* C$_{8}$H$_{4}$N$_{2}$ (space group Pmn2$_{1}$): r²SCAN+rVV10 elastic constant (C11) 25.8 GPa, elastic constant (C12) 7.8 GPa, elastic constant (C13) 8.2 GPa, elastic constant (C22) 15.7 GPa, elastic constant (C23) 9.3 GPa, elastic constant (C33) 23.8 GPa
* BaScBi$_{2}$ (space group C2/m): r²SCAN+rVV10 elastic constant (C11) 74.1 GPa, elastic constant (C12) 27.8 GPa, elastic constant (C13) 24.5 GPa, elastic constant (C22) 61.1 GPa, elastic constant (C23) 30.6 GPa, elastic constant (C33) 49.9 GPa
* NbV$_{3}$W (space group C2/m): r2SCAN elastic constant (C11) 208 GPa, elastic constant (C12) 150 GPa, elastic constant (C13) 146 GPa, elastic constant (C22) 212 GPa, elastic constant (C23) 153 GPa, elastic constant (C33) 198 GPa
* Ba12FeSi3S20 (space group Pm): r²SCAN+rVV10 elastic constant (C44) 23.1 GPa, elastic constant (C55) 21.5 GPa, elastic constant (C66) 24.8 GPa, elastic constant (C15) 1.5 GPa, elastic constant (C25) 1.0 GPa, elastic constant (C35) 0.8 GPa
* SnSO4 (space group Pnma): r²SCAN+rVV10 elastic constant (C44) 16.2 GPa, elastic constant (C55) 14.5 GPa, elastic constant (C66) 16.4 GPa
* LaY$_{4}$Te$_{5}$ (space group Immm): r²SCAN+rVV10 elastic constant (C44) 9.4 GPa, elastic constant (C55) 76.2 GPa, elastic constant (C66) 10.7 GPa
* Y$_{2}$Cu$_{2}$Ag (space group Cmmm): r2SCAN elastic constant (C11) 108 GPa, elastic constant (C12) 68.0 GPa, elastic constant (C13) 69.4 GPa, elastic constant (C22) 121 GPa, elastic constant (C23) 50.3 GPa, elastic constant (C33) 92.4 GPa
* Sc3RuPt2Ge3 (space group Amm2): r2SCAN elastic constant (C11) 227 GPa, elastic constant (C12) 120 GPa, elastic constant (C13) 110 GPa, elastic constant (C22) 256 GPa, elastic constant (C23) 105 GPa, elastic constant (C33) 264 GPa
* C$_{10}$H$_{10}$N$_{2}$O$_{2}$S (space group Cc): r²SCAN+rVV10 elastic constant (C44) 3.9 GPa, elastic constant (C55) 5.8 GPa, elastic constant (C66) 4.4 GPa, elastic constant (C15) 0.5 GPa, elastic constant (C25) 0.3 GPa, elastic constant (C35) -0.4 GPa
* Bi$_{2}$ZnF$_{12}$ (space group P-1): r²SCAN+rVV10 elastic constant (C45) -3.1 GPa, elastic constant (C46) -1.4 GPa, elastic constant (C56) -4.7 GPa
* Sr4Ni3C5 (space group C2/m): r2SCAN elastic constant (C44) 29.8 GPa, elastic constant (C55) 64.7 GPa, elastic constant (C66) 14.5 GPa, elastic constant (C15) -5.2 GPa, elastic constant (C25) 1.0 GPa, elastic constant (C35) -13.8 GPa
* nickel orthotellurate (space group R3): r²SCAN+U elastic constant (C15) 0.3 GPa
* CaCu$_{4}$Ag (space group F-43m): r2SCAN elastic constant (C11) 144 GPa, elastic constant (C12) 77.5 GPa, elastic constant (C44) 36.6 GPa
* CaLaY$_{4}$ (space group C2/m): r2SCAN elastic constant (C46) -3.1 GPa
* C$_{18}$H$_{16}$CdN$_{14}$O$_{2}$ (space group P-1): r²SCAN+rVV10 elastic constant (C24) 23.0 GPa, elastic constant (C25) 8.8 GPa, elastic constant (C26) 2.3 GPa, elastic constant (C34) 18.9 GPa, elastic constant (C35) 10.1 GPa, elastic constant (C36) 5.3 GPa
* Mn$_{5}$W(PO$_{4}$)$_{6}$ (space group P1): r²SCAN+U elastic constant (C45) 9.1 GPa, elastic constant (C46) 2.5 GPa, elastic constant (C56) -2.7 GPa